[DFT-PBEsol] Mn4PAs3 (Pm), Ti on the Mn site (site 2 of 4), 1 in 16: substitutional energy = -0.71 eV
[DFT-HSE06] MgPb3S3Se (Cm), (010) facet, 10.2 Å film: theoretical lowest direct bandgap = 1.435 eV
[DFT-PBEsol] YScAuAg (P4mm): formation energy from the elements = -0.59 eV per atom
[DFT-r2SCAN] Mg2TaPd9 (P4/mmm), neutral Pd vacancy (site 1 of 4), 24-atom cell, from the pure elements: formation energy E_f = 1.86 eV
[DFT-PBEsol] CuZn2Al (I4/mmm), neutral Cu vacancy, 36-atom cell, from the pure elements: formation energy E_f = 0.49 eV
[AM05] tetragonal yttrium disilicide, La on the Y site, 1 in 10 (remark: doubtful: it includes the strain energy of another functional's geometry): substitutional energy = -0.22 eV
[HSE12] MgCdTe2 (R3m), (11-20) facet, 4.6 Å film: CBM depth below vacuum = 2.90 eV
[DFT-PBEsol] Al6PAs5 (Cm) (remark: without LO-TO splitting): highest phonon wavenumber at q = 0 (without LO–TO splitting) = 407 cm^-1
[PET-MAD-S 1.6 (machine-learned potential)] LiPb5Cd2Te8 (P1), close pair: defect–defect interaction energy (negative if attractive) = 0.405 eV
[DFT-PBEsol] TiVCrMn (F-43m), (110) facet, 6.2 Å film (remark: doubtful): surface energy γ = 2.98 J/m2
[DFT-r2SCAN] Ti2TaAlC2 (P-3m1), Si substituting for C (next to 3 Ta and 3 Ti), 1 in 16: DOS near EF (about ±0.4 eV) = 0.327 states/eV per atom
[r2SCAN+rVV10] Cu4MnSi2S7 (P1), neutral S vacancy (site 4 of 4), 28-atom cell: net spin magnetic moment per cell = 10 μ_B, largest on-site spin moment = 4.373 μ_B
[DFT-PBEsol] SrZn3Sb3 (R-3), Pb on the Sb site, 1 in 12: DOS near EF (about ±0.4 eV) = 0.349 states/eV per atom
[CAM-B3LYP] SrVSi2O7 (P21/m), In on the vanadium site, 1 in 4: theoretical largest eigenvalue gap in the neighborhood of the Fermi level = 3.956 eV, theoretical energy gap between occupied and unoccupied states = 3.329 eV, net spin magnetic moment per cell = 2 μ_B, largest on-site spin moment = 0.838 μ_B
[DFT-r2SCAN] CsRbPbCd2Se4 (Cm): formation energy from the elements = -0.99 eV per atom
[r2SCAN+D3(BJ)-ATM] Sc2Cu3Ga (R-3m), Si on the Ga site, 1 in 4: DOS near EF (about ±0.4 eV) = 0.658 states/eV per atom
[r2SCAN+SOC] ZrVAg (P4/nmm), (110) facet, 8.6 Å film (remark: doubtful: it includes the strain energy of another functional's geometry): surface energy γ = 1.74 J/m2
[DFT-r2SCAN] TaCuGa2 (P4/mmm), Nb on the Ta site, 1 in 8: substitutional energy = -0.49 eV
[DFT-r2SCAN] Ti2V3Si4 (P21/c), (100) facet, 12.1 Å film: work function Φ = 4.83 eV
[DFT-r2SCAN] Fe11Ge5 (Pm-3m), neutral Fe-on-Ge antisite (site 2 of 3), 32-atom cell, Ge-rich: formation energy E_f = 0.00 eV
[DFT-r2SCAN] Ga7AlAs8 (Cm), neutral As vacancy (site 8 of 8), 48-atom cell, from the pure elements (remark: doubtful: it includes the strain energy of another functional's geometry): formation energy E_f = 3.72 eV
[CAM-B3LYP] orthorhombic lanthanum vanadium trioxide (remark: not the ground state): largest on-site spin moment = 1.641 μ_B [measured: ordered moment 1.2 μB (for V)]
[DFT-PBEsol] InSn3Te4 (P4/mmm): DOS near EF (about ±0.4 eV) = 0.273 states/eV per atom
[MS-B86bl] Zr2WTiTe8 (C2/m) (remark: doubtful: it includes the strain energy of another functional's geometry): formation energy from the elements = -0.56 eV per atom
[SevenNet-l3i5 (machine-learned potential)] Cr3GaN (R-3m), Hg substituting for Ga, 1 in 7: substitutional energy = 1.23 eV
[DFT-HSE06] Al2CS (I-42d), (110) facet, 10.6 Å film: theoretical bandgap = 2.19 eV
[SOGGA] Sc3ZrGa12 (P4/mmm), neutral Ga vacancy (site 2 of 5), 32-atom cell (remark: doubtful): DOS near EF (about ±0.4 eV) = 0.354 states/eV per atom
[r2SCAN+SOC] Sc3PdCu8 (P3m1), neutral Pd-on-Cu antisite defect (site 3 of 4), 36-atom cell, from the pure elements (remark: doubtful: it includes the strain energy of another functional's geometry): formation energy E_f = -0.79 eV
[r2SCAN-L] CuSbSnS4 (Imma), Ti substituting for Sn, 1 in 4 (remark: doubtful: it includes the strain energy of another functional's geometry): substitutional energy = -3.12 eV
[PBEsol+DMFT] CaPtPdGa2 (P4/nmm): largest lasting magnetic moment of any d shell in the paramagnetic regime = 0.013 μ_B, largest instantaneous d-shell magnetic moment = 0.695 μ_B
[DFT-r2SCAN] Sr4Zn3Ga (Pmm2), neutral Sr vacancy (next to 2 Ga and 5 Zn), 32-atom cell: average outward displacement of the defect's nearest neighbors = 0.064 Å, max. displacement of host atoms = 0.276 Å
[DFT-r2SCAN] TaB (tantalum monoboride) (Cmcm), (100) facet, 8.2 Å film: mean nearest-neighbour distance = 2.082 Å, slab thickness d between the centres of the outermost atoms = 6.402 Å, minimum interatomic distance = 1.796 Å